PBEsol gives a single Pt adatom at an A step (with a square microfacet) of Zr(0001) a relative energy of the lower-edge step site (terrace = 0) of -0.569 eV.
HSE06 predicts that Be<sub>Ga</sub>–Mn<sub>Ga</sub> in alpha-GaN (net charge +1, S = 1 spin state, roughly Cs-symmetric) has a total net spin on beryllium atoms of 0.01 electrons, a total net spin on gallium atoms of 0.10 electrons, a total net spin on manganese atoms of 2.20 electrons and a total net spin on nitrogen atoms of -0.30 electrons.